{"formula": "Gd₂Au₂In", "sg": "P4/mbm, #127", "xc": "r2SCAN", "elastic stiffness c33 [GPa]": 116.3, "elastic stiffness c44 [GPa]": 45.83, "largest local magnetic moment (spin contribution) [Bohr magnetons]": 7.172, "isotropic Poisson ratio (VRH)": 0.313, "polycrystalline longitudinal sound velocity [km s⁻¹]": 3.438, "transverse acoustic velocity vT in polycrystalline form [km s⁻¹]": 1.794}
{"formula": "Ca4N2HBr", "sg": "R-3m", "xc": "PBEsol+D3", "elastic stiffness c33 [GPa]": 91.56, "elastic stiffness c44 [GPa]": 37.08, "isotropic Poisson ratio (VRH)": 0.214, "polycrystalline longitudinal sound velocity [km s⁻¹]": 6.070, "transverse acoustic velocity vT in polycrystalline form [km s⁻¹]": 3.662, "ΘD (elastic) [K]": 466.1}
{"formula": "Na₂ThSb₂", "sg": "P3̄m1, #164", "xc": "r2SCAN", "elastic stiffness c33 [GPa]": 52.78, "elastic stiffness c44 [GPa]": 22.47, "isotropic Poisson ratio (VRH)": 0.256, "polycrystalline longitudinal sound velocity [km s⁻¹]": 3.507, "transverse acoustic velocity vT in polycrystalline form [km s⁻¹]": 2.009, "ΘD (elastic) [K]": 209.8}
{"formula": "CdInPS", "sg": "R3m", "xc": "HSE06", "elastic stiffness c33 [GPa]": 116.4, "elastic stiffness c44 [GPa]": 23.19, "isotropic Poisson ratio (VRH)": 0.315, "polycrystalline longitudinal sound velocity [km s⁻¹]": 4.639, "transverse acoustic velocity vT in polycrystalline form [km s⁻¹]": 2.411, "ΘD (elastic) [K]": 272.5}
{"formula": "Ca4AsS2Cl", "sg": "I4/mmm", "xc": "HSE06", "elastic stiffness c33 [GPa]": 89.13, "elastic stiffness c44 [GPa]": 28.75, "isotropic Poisson ratio (VRH)": 0.217, "polycrystalline longitudinal sound velocity [km s⁻¹]": 5.806, "transverse acoustic velocity vT in polycrystalline form [km s⁻¹]": 3.490, "ΘD (elastic) [K]": 395.6}
{"formula": "SrB2S4", "sg": "R-3", "xc": "PBEsol", "elastic stiffness c33 [GPa]": 25.48, "elastic stiffness c44 [GPa]": 4.11, "isotropic Poisson ratio (VRH)": 0.335}
{"formula": "Mg₂HgCdSe₄", "sg": "P3m1, #156", "xc": "HSE06", "elastic stiffness c33 [GPa]": 79.97, "elastic stiffness c44 [GPa]": 14.34, "isotropic Poisson ratio (VRH)": 0.351, "polycrystalline longitudinal sound velocity [km s⁻¹]": 3.761, "transverse acoustic velocity vT in polycrystalline form [km s⁻¹]": 1.803, "ΘD (elastic) [K]": 199.3}
{"formula": "delafossite YCuO₂", "sg": "R3̄m, #166", "xc": "HSE06", "elastic stiffness c33 [GPa]": 284.8, "elastic stiffness c44 [GPa]": 16.28, "isotropic Poisson ratio (VRH)": 0.359}
{"formula": "V₂RuNi₃", "sg": "P4/mmm, #123", "xc": "PBEsol", "elastic stiffness c33 [GPa]": 360.7, "elastic stiffness c44 [GPa]": 153.6, "isotropic Poisson ratio (VRH)": 0.307, "polycrystalline longitudinal sound velocity [km s⁻¹]": 6.590, "transverse acoustic velocity vT in polycrystalline form [km s⁻¹]": 3.477, "ΘD (elastic) [K]": 510.7}
{"formula": "V₂MoTiN₄", "sg": "P6̄m2, #187", "case": "with the lattice vectors of V₂MoCrN₄", "xc": "PBEsol", "elastic stiffness c33 [GPa]": 888.5, "elastic stiffness c44 [GPa]": 280.3, "isotropic Poisson ratio (VRH)": 0.250, "polycrystalline longitudinal sound velocity [km s⁻¹]": 10.12, "transverse acoustic velocity vT in polycrystalline form [km s⁻¹]": 5.846, "ΘD (elastic) [K]": 941.4}
{"formula": "Ta2Nb3", "sg": "I4/mmm", "xc": "r2SCAN", "elastic stiffness c33 [GPa]": 266.3, "elastic stiffness c44 [GPa]": 37.88, "isotropic Poisson ratio (VRH)": 0.385, "polycrystalline longitudinal sound velocity [km s⁻¹]": 4.586, "transverse acoustic velocity vT in polycrystalline form [km s⁻¹]": 1.983, "ΘD (elastic) [K]": 254.3, "experiment": "Nb0.6Ta0.4 (alloy, Im-3m): Debye temperature = 260 K"}
{"formula": "RbCdCl₂Br", "sg": "P4/mmm, #123", "case": "with the lattice vectors of CsCdCl₂Br", "xc": "BLYP", "elastic stiffness c33 [GPa]": 37.95, "elastic stiffness c44 [GPa]": 6.61, "isotropic Poisson ratio (VRH)": 0.306, "polycrystalline longitudinal sound velocity [km s⁻¹]": 3.098, "transverse acoustic velocity vT in polycrystalline form [km s⁻¹]": 1.639, "ΘD (elastic) [K]": 168.1}
{"formula": "Nb₆WPd", "sg": "I4/mmm, #139", "xc": "HISS", "elastic stiffness c33 [GPa]": 289.2, "elastic stiffness c44 [GPa]": 72.91, "isotropic Poisson ratio (VRH)": 0.347, "polycrystalline longitudinal sound velocity [km s⁻¹]": 5.505, "transverse acoustic velocity vT in polycrystalline form [km s⁻¹]": 2.664, "ΘD (elastic) [K]": 345.7}
{"formula": "Zn₄AlGaO₇", "sg": "P6₃/mmc, #194", "xc": "PBEsol", "elastic stiffness c33 [GPa]": 289.9, "elastic stiffness c44 [GPa]": 45.88, "isotropic Poisson ratio (VRH)": 0.369, "polycrystalline longitudinal sound velocity [km s⁻¹]": 6.539, "transverse acoustic velocity vT in polycrystalline form [km s⁻¹]": 2.982, "ΘD (elastic) [K]": 449.8}
{"formula": "Ba₂AuP", "sg": "R3m, #160", "xc": "HSE06", "elastic stiffness c33 [GPa]": 39.65, "elastic stiffness c44 [GPa]": 12.11, "isotropic Poisson ratio (VRH)": 0.277, "polycrystalline longitudinal sound velocity [km s⁻¹]": 2.732, "transverse acoustic velocity vT in polycrystalline form [km s⁻¹]": 1.518, "ΘD (elastic) [K]": 150.3}
{"formula": "TiMoInC", "sg": "P63mc", "xc": "PBEsol", "elastic stiffness c33 [GPa]": 288.2, "elastic stiffness c44 [GPa]": 108.9, "isotropic Poisson ratio (VRH)": 0.234, "polycrystalline longitudinal sound velocity [km s⁻¹]": 6.302, "transverse acoustic velocity vT in polycrystalline form [km s⁻¹]": 3.715, "ΘD (elastic) [K]": 504.6}
{"formula": "CsNa2VSe4", "sg": "I-42m", "xc": "AM05", "elastic stiffness c33 [GPa]": 22.77, "elastic stiffness c44 [GPa]": 5.50, "isotropic Poisson ratio (VRH)": 0.323, "polycrystalline longitudinal sound velocity [km s⁻¹]": 2.806, "transverse acoustic velocity vT in polycrystalline form [km s⁻¹]": 1.433, "ΘD (elastic) [K]": 150.3}
{"formula": "LaCoIn₆", "sg": "P4/mmm, #123", "xc": "r2SCAN", "elastic stiffness c33 [GPa]": 97.57, "elastic stiffness c44 [GPa]": 32.15, "isotropic Poisson ratio (VRH)": 0.295, "polycrystalline longitudinal sound velocity [km s⁻¹]": 3.788, "transverse acoustic velocity vT in polycrystalline form [km s⁻¹]": 2.044, "ΘD (elastic) [K]": 234.8}
{"formula": "Ta₆Ni₇", "sg": "R3̄m, #166", "xc": "PBEsol", "elastic stiffness c33 [GPa]": 422.7, "elastic stiffness c44 [GPa]": 91.76, "isotropic Poisson ratio (VRH)": 0.301, "polycrystalline longitudinal sound velocity [km s⁻¹]": 5.192, "transverse acoustic velocity vT in polycrystalline form [km s⁻¹]": 2.768, "ΘD (elastic) [K]": 387.3}
{"formula": "YTiZrIr2", "sg": "I-4m2", "xc": "PBEsol", "elastic stiffness c33 [GPa]": 224.1, "elastic stiffness c44 [GPa]": 26.11, "isotropic Poisson ratio (VRH)": 0.395, "polycrystalline longitudinal sound velocity [km s⁻¹]": 4.392, "transverse acoustic velocity vT in polycrystalline form [km s⁻¹]": 1.828, "ΘD (elastic) [K]": 226.1}
{"formula": "SrNiSn₂Ge", "sg": "I4mm, #107", "xc": "r2SCAN", "elastic stiffness c33 [GPa]": 121.0, "elastic stiffness c44 [GPa]": 37.87, "isotropic Poisson ratio (VRH)": 0.278, "polycrystalline longitudinal sound velocity [km s⁻¹]": 4.203, "transverse acoustic velocity vT in polycrystalline form [km s⁻¹]": 2.332, "ΘD (elastic) [K]": 273.5}
{"formula": "strontium hexafluoroplumbate(IV) (SrPbF₆)", "sg": "R3̄, #148", "xc": "r2SCAN", "elastic stiffness c33 [GPa]": 132.5, "elastic stiffness c44 [GPa]": 13.52, "isotropic Poisson ratio (VRH)": 0.303, "polycrystalline longitudinal sound velocity [km s⁻¹]": 3.622, "transverse acoustic velocity vT in polycrystalline form [km s⁻¹]": 1.924, "ΘD (elastic) [K]": 268.9}
{"formula": "TeSbCl", "sg": "P3m1", "xc": "rev-vdW-DF2", "elastic stiffness c33 [GPa]": 28.88, "elastic stiffness c44 [GPa]": 12.98, "isotropic Poisson ratio (VRH)": 0.259}
{"formula": "NbRu₄Al₃", "sg": "P4/mmm, #123", "xc": "HSE06", "elastic stiffness c33 [GPa]": 444.1, "elastic stiffness c44 [GPa]": 101.8, "isotropic Poisson ratio (VRH)": 0.278, "polycrystalline longitudinal sound velocity [km s⁻¹]": 6.839, "transverse acoustic velocity vT in polycrystalline form [km s⁻¹]": 3.794, "ΘD (elastic) [K]": 525.3}
{"formula": "SrAu₃Ga", "sg": "P4/nmm, #129", "xc": "PBEsol", "elastic stiffness c33 [GPa]": 124.5, "elastic stiffness c44 [GPa]": 30.12, "isotropic Poisson ratio (VRH)": 0.377, "polycrystalline longitudinal sound velocity [km s⁻¹]": 3.085, "transverse acoustic velocity vT in polycrystalline form [km s⁻¹]": 1.371, "ΘD (elastic) [K]": 165.3}
{"formula": "CsHgAlCl6", "sg": "P312", "xc": "PBEsol", "elastic stiffness c33 [GPa]": 19.99, "elastic stiffness c44 [GPa]": 6.53, "isotropic Poisson ratio (VRH)": 0.356, "polycrystalline longitudinal sound velocity [km s⁻¹]": 2.766, "transverse acoustic velocity vT in polycrystalline form [km s⁻¹]": 1.306, "ΘD (elastic) [K]": 138.7}
{"formula": "Sc4Sb2AsP", "sg": "P-3m1", "xc": "r2SCAN", "elastic stiffness c33 [GPa]": 145.3, "elastic stiffness c44 [GPa]": 71.39, "isotropic Poisson ratio (VRH)": 0.243, "polycrystalline longitudinal sound velocity [km s⁻¹]": 5.568, "transverse acoustic velocity vT in polycrystalline form [km s⁻¹]": 3.246, "ΘD (elastic) [K]": 379.6}
{"formula": "Hf₂Cu₂AlSiAs₂", "sg": "P4̄m2, #115", "xc": "PBEsol", "elastic stiffness c33 [GPa]": 179.9, "elastic stiffness c44 [GPa]": 84.00, "isotropic Poisson ratio (VRH)": 0.257, "polycrystalline longitudinal sound velocity [km s⁻¹]": 5.133, "transverse acoustic velocity vT in polycrystalline form [km s⁻¹]": 2.937, "ΘD (elastic) [K]": 387.9}
{"formula": "CdLa5S8", "sg": "I-4", "xc": "r2SCAN", "elastic stiffness c33 [GPa]": 129.9, "elastic stiffness c44 [GPa]": 24.73, "isotropic Poisson ratio (VRH)": 0.334, "polycrystalline longitudinal sound velocity [km s⁻¹]": 4.314, "transverse acoustic velocity vT in polycrystalline form [km s⁻¹]": 2.152, "ΘD (elastic) [K]": 249.3}
{"formula": "TaPt₂Al₅", "sg": "I4/mmm, #139", "xc": "r2SCAN", "elastic stiffness c33 [GPa]": 183.0, "elastic stiffness c44 [GPa]": 90.78, "isotropic Poisson ratio (VRH)": 0.273, "polycrystalline longitudinal sound velocity [km s⁻¹]": 5.172, "transverse acoustic velocity vT in polycrystalline form [km s⁻¹]": 2.891, "ΘD (elastic) [K]": 386.0}
{"formula": "Hf₄MoGe₃", "sg": "I4/mcm, #140", "xc": "PBEsol", "elastic stiffness c33 [GPa]": 285.7, "elastic stiffness c44 [GPa]": 45.95, "isotropic Poisson ratio (VRH)": 0.300, "polycrystalline longitudinal sound velocity [km s⁻¹]": 4.624, "transverse acoustic velocity vT in polycrystalline form [km s⁻¹]": 2.470, "ΘD (elastic) [K]": 316.3}
{"formula": "CsBe4As3", "sg": "P4/mmm", "xc": "PBEsol", "elastic stiffness c33 [GPa]": 76.65, "elastic stiffness c44 [GPa]": 34.58, "isotropic Poisson ratio (VRH)": 0.205, "polycrystalline longitudinal sound velocity [km s⁻¹]": 4.683, "transverse acoustic velocity vT in polycrystalline form [km s⁻¹]": 2.852, "ΘD (elastic) [K]": 355.8}